Calculations on tetragonal ZnAuPd2 (space group #123) with PBEsol yield a DOS within ~0.4 eV of EF of 0.285 states/eV per atom.

With r2SCAN, we obtain for P substituting for O in IrO2 (space group Pa-3) (1 in 16) a lattice parameter a of 4.947 Å, a mean distance between the dopant and its 3 nearest neighbours of 2.045 Å and a relative change in volume per atom of 3.922 %.

Calculations on Sr substituting for Sc in YScO3 (space group Pnma) (1 in 8) with r2SCAN yield a cell spin magnetic moment of 1 Bohr magnetons and a largest single-site spin moment (m_max) of 0.582 Bohr magnetons.

With HSE06, we obtain for tetragonal InZn2Hf3 (space group #123) a DOS within ~0.4 eV of EF of 0.630 states/eV per atom.

Calculations on a neutral missing iron atom (V_Fe) (site 4 of 4) in cubic CoFe15 (space group #221) (32-atom simulation cell) with r2SCAN yield an average nearest-neighbor outward relaxation at the defect site of -0.122 Å and a largest displacement magnitude among host-lattice atoms of 0.140 Å.

With r2SCAN+D3(BJ)-ATM, we obtain for Al substituting for Zn (next to 2 Br and 2 Cl) in Zn2Cl3Br (space group Pmm2) (1 in 8) a substitution energy E_sub of 1.44 eV.

With r2SCAN, we obtain for Nowotny–Juza lithium zinc arsenide(110) (film thickness 12.5 Å) an electron affinity (EA) of 2.83 eV.

Calculations on tetragonal Pd2Hf (space group #139) with LDA yield a DOS within ~0.4 eV of EF of 0.543 states/eV per atom.

With HSE06, we obtain for Y2RuNi3P4 (space group P-4m2) a DOS within ~0.4 eV of EF of 0.290 states/eV per atom.

With PET-MAD-S 1.6 (machine-learned potential), we obtain for a lead-for-silver substitution (Pb_Ag) (site 3 of 3) in tetragonal Al3ZnAg4Ca2 (space group #115) (substitution level 1/16) a substitution energy E_sub of 0.09 eV.

Calculations on a gold-for-tin substitution (Au_Sn) in rutile stannic oxide (substitution level 1/8) with vdW-DF (remark: doubtful) yield a cell spin magnetic moment of 0.469 Bohr magnetons and a largest single-site spin moment (m_max) of 0.165 Bohr magnetons.

Calculations on Sn substituting for Mo in W3MoCrN5 (space group P3m1) (1 in 4) with PBEsol yield a DOS within ~0.4 eV of EF of 0.597 states/eV per atom.

Calculations on trigonal ZnCuHf (space group #157) with HSE06 yield a DOS within ~0.4 eV of EF of 0.472 states/eV per atom.

Calculations on LiSr2RuO6 (space group I4/m) with r2SCAN yield a DOS within ~0.2 eV of EF of 0.371 states/eV per atom, a DOS spin polarization near EF of 93.85 % and a largest single-site spin moment (m_max) of 0.615 Bohr magnetons.

With MACE-MPA-0 (machine-learned potential), we obtain for BaPdSiGe2 (space group I4mm) a mean atomic volume of 21.7 Å³ per atom.

With PET-MAD-S 1.6 (machine-learned potential), we obtain for Pd3As2 (space group Ibam) (remark: without LO-TO splitting) a top zone-centre optical mode of 319 cm-1.

Calculations on hexagonal Ag3Pd2Mg3(10-10) (space group #189) (film thickness 18.8 Å) with LDA yield a DOS within ~0.2 eV of EF of 0.330 states/eV per atom.

Calculations on a sheet of rhombohedral Po2Bi2S (space group #166) (layer count 1) with rev-vdW-DF2 yield a calculated band gap of 0.63 eV.

With N12, we obtain for a (001) film of Bi2Pd4Sr (slab thickness of about 11 Å, surface indexed in the ordered cell) a work function Φ of 3.53 eV.

With RS-DDH, we obtain for neutral arsenic on the rhodium site (As_Rh) in cubic RhZrAs (space group #216) (24-atom simulation cell) a calculated largest energy gap near the Fermi level of 0.575 eV and a calculated gap between the highest occupied and lowest unoccupied levels of 0.575 eV.

Calculations on a chlorine-for-oxygen substitution (Cl_O) (next to 1 W) in hexagonal tungsten(VI) oxide (WO3) (space group #193) (substitution level 1/18) with rVV10 (remark: doubtful: it includes the strain energy of another functional's geometry) yield a substitution energy E_sub of 1.81 eV.

With HSE06, we obtain for tetragonal ZrNaRb2OF5(100) (space group #107) (film thickness 12.3 Å) a calculated band gap of 5.81 eV.

Calculations on orthorhombic PtTa5 (space group #65) with r2SCAN yield a DOS within ~0.2 eV of EF of 0.730 states/eV per atom.

Calculations on a (001) film of ScHfAg (about 12 Å thick ({001} on the underlying tetragonal axes), with Li for the outermost Sc) with HSE06 yield a work function Φ of 3.54 eV.